First-principles data

cobalt disilicide [Fm-3m, #225], (111) cleavage through a layer of substitutional Ru on Co sites, C1 fluorite type, Ru density 2.05 nm⁻² (1/4 planar primitive cells), cell kept neutral, split between atomic planes 1.53 Å apart, Si as the outermost layer on each side by PBEsol on rescaled r²SCAN geometries (remark: not checked against measurements) → change in rigid work of separation per Ru atom relative to the pure crystal -0.36 eV, peak cohesive stress in unrelaxed cleavage, approximated by the stress at r2SCAN's peak-stress opening 28.0 GPa, relative change in peak traction compared with the pure crystal, estimated at the r2SCAN peak opening -3.9 %